crystal	symmetry	case	theory	remark	result
In2Ga2As3Sb	P3m1	-1% biaxial strain parallel to (0001)	DFT (LDA)	-	energy relative to the unstrained cell 2.098 meV/atom; mean in-plane stress, positive in tension -1.304 GPa
Ga3Al2N4P	Cm	+2% biaxial strain in the (010) plane, other dimensions held	DFT-PBEsol	-	energy relative to the unstrained cell 11.67 meV/atom; mean in-plane stress, positive in tension 7.208 GPa
ordered GaP0.6Sb0.4	R3m	+2% biaxial strain parallel to (11-20)	DFT-PBEsol	-	energy relative to the unstrained cell 7.944 meV/atom; mean in-plane stress, positive in tension 2.720 GPa
PbGe2Te3	Cm	+1% biaxial strain parallel to (001)	SevenNet-0 (machine-learned potential)	doubtful: it relaxed to a cell whose proportions differ from the given one's by over 8%	energy relative to the unstrained cell 0.861 meV/atom; mean in-plane stress, positive in tension 0.398 GPa
GdScO3	Pnma	-2% uniaxial strain along [001]	MACE-MPA-0 (machine-learned potential)	-	energy relative to the unstrained cell 3.284 meV/atom; uniaxial stress, positive in tension -4.050 GPa
Al4P3Sb	R3m	-1.2% uniaxial strain along [0001]	DFT-r2SCAN	-	energy relative to the unstrained cell 1.495 meV/atom; uniaxial stress, positive in tension -1.765 GPa
CeFeGe3	I4mm	+2% [001] uniaxial strain, lateral dimensions fixed	CHGNet 0.3.0 (machine-learned potential)	-	energy relative to the unstrained cell 2.406 meV/atom; uniaxial stress, positive in tension 2.038 GPa
β-HgS	F-43m	+2% biaxial strain parallel to (001)	Stillinger-Weber (force field)	-	energy relative to the unstrained cell 4.874 meV/atom; mean in-plane stress, positive in tension 1.533 GPa